Simulation summary

crystal  symmetry  system  functional  result  measured
CeOs₂Si₂  I4/mmm, tetragonal  spin-unpolarized  r²SCAN  density 11.23 g/cm³; cohesive energy 6.67 eV/atom; states at Fermi level 0.954 per eV per atom  -
Cd₂ZnS₃  Imm2, orthorhombic  -  r²SCAN  density 4.60 g/cm³; energy above competing phases 12 meV/atom; cohesive energy 2.92 eV/atom  -
Mg₂B  Fm3̄m, cubic  -  r²SCAN  density 2.04 g/cm³; energy above competing phases 415 meV/atom; states at Fermi level 0.51 per eV per atom  -
Pd₄Au₃  C2/m, monoclinic  -  r²SCAN  density 15.06 g/cm³; energy above competing phases 10 meV/atom; cohesive energy 3.90 eV/atom; states at Fermi level 1.00 per eV per atom  -
Y₂RhSi  Amm2, orthorhombic  -  r²SCAN  density 5.85 g/cm³; energy above competing phases 31 meV/atom; cohesive energy 5.48 eV/atom; states at Fermi level 0.59 per eV per atom  -
TaWN  P4/nmm  -  r2SCAN+rVV10  density 16.99 g/cm³; energy above competing phases 70 meV/atom; cohesive energy 8.06 eV/atom; states at Fermi level 0.22 per eV per atom  -
Sc₂TaC₂  C2/c, monoclinic  -  r²SCAN  density 6.73 g/cm³; energy above competing phases -14 meV/atom; cohesive energy 6.97 eV/atom; states at Fermi level 0.32 per eV per atom  -
Mn₇Fe  Im3̄m, cubic  -  r²SCAN  density 6.67 g/cm³; energy above competing phases 53 meV/atom; cohesive energy 3.36 eV/atom; states at Fermi level 0.94 per eV per atom  -
ScZn₂Ge  P4/mmm, tetragonal  -  r²SCAN  density 6.30 g/cm³; energy above competing phases 40 meV/atom; states at Fermi level 0.26 per eV per atom  -
LiBi₃S₅  C2/m, monoclinic  -  r2SCAN+rVV10  density 6.14 g/cm³; energy above competing phases -2 meV/atom; cohesive energy 3.36 eV/atom  -
Ga₂AlN₃  Imm2, orthorhombic  -  r²SCAN  density 5.22 g/cm³; energy above competing phases 13 meV/atom; cohesive energy 4.91 eV/atom  -
Nb2CAs MAX phase  P63/mmc  -  r2SCAN+rVV10  density 7.93 g/cm³; energy above competing phases -7 meV/atom; cohesive energy 6.86 eV/atom; states at Fermi level 0.33 per eV per atom  density = 8.05 g/cm³